Compound, Space group, System, measured, Theory, Result
Fe3B2, Cmmm, -, -, DFT-r2SCAN, density 6.98 g/cm³; energy above competing phases 29 meV/atom; cohesive energy 5.50 eV/atom; states at Fermi level 0.41 per eV per atom
LiCu3Si, Cmcm, Li_{i}, -, DFT-r2SCAN, binding energy of one added Li atom -1.18 eV; voltage for one added Li atom -1.18 V; volume that one added Li atom takes up 19.9 Å³; change of the cell's net moment with one Li atom added 0.00 μB
Na2C2O4, Immm, -, Na2C2O4 (P21/c): formation enthalpy -1318 kJ/mol (298 K), PBE0, energy of formation -1.57 eV/atom
VFeNi2, P4/mmm, "double counting: fixed, kelvin: 600", -, "PBEsol+DMFT at 600 K with a fixed double counting, paramagnetic", "paramagnet's gap by DMFT 0.0 eV; mass enhancement by DMFT 1.7; electronic heat capacity coefficient γ by DMFT, per formula unit 24.7 mJ/(mol K²); paramagnet's largest lasting local moment along one axis by DMFT 0.8 μB; largest instantaneous local moment along one axis by DMFT 1.95 μB"
Gd6CoTe2, P-62m, -, -, DFT-r2SCAN, bulk modulus 56 GPa
GdNi3Sn2, P6/mmm, -, -, DFT-PBE, net moment 1.21 μB/atom
Na2Fe3Cl8, R-3m, -, -, DFT-r2SCAN, energy of formation -1.41 eV/atom
KCo2O4, C2/m, -, -, DFT-r2SCAN, energy of formation -1.43 eV/atom
CaCu2MgN2, P-4m2, -, -, AFQMC on cohesion (with the RPA's size correction), cohesive energy by AFQMC 3.82 eV per atom; share of the cohesive energy that comes from correlation 57 %
W5IrC4, R-3m, -, -, DFT-r2SCAN, net moment 0.00 μB/atom
ZrCl3, P-62m, -, "ZrCl3 (phase not stated): formation enthalpy -179 kcal/mol (single crystal, 298.15 K)", r²SCAN+rVV10, energy of formation -2.11 eV/atom
CaMn2P2, P-3m1, -, -, r²SCAN+rVV10, net moment 0.00 μB/atom
Ba4Al5Si3, P-6m2, -, -, DFT-r2SCAN, net moment 0.00 μB/atom
Cu2B2CS2, I4/m, no spin, -, DFT-PBE, calculated least direct gap 0.70 eV
orthorhombic Bi2S3, -, -, -, r²SCAN+rVV10, energy given off on taking up O2 3.94 eV per molecule; mass that the first step takes up as O2 28.0 %
CsPaS3, Pm-3m, -, -, r²SCAN+rVV10, bulk modulus 70 GPa